{"compound": "tetragonal WO3", "space_group": "P4/ncc", "method": "DFT-PBEsol", "energy relative to the P-421m phase [meV/atom]": 2.80}
{"compound": "orthorhombic TiNbO4", "space_group": "Cmmm", "method": "DFT-PBEsol", "remark": "doubtful: it includes the strain energy of another functional's geometry", "energy relative to the P-421m phase [meV/atom]": -9.01}
{"compound": "cubic WSe3", "space_group": "Pm-3m", "method": "PET-OMAD-S (machine-learned potential)", "remark": "doubtful: it includes the strain energy of another functional's geometry", "energy relative to the P-421m phase [meV/atom]": 102.7}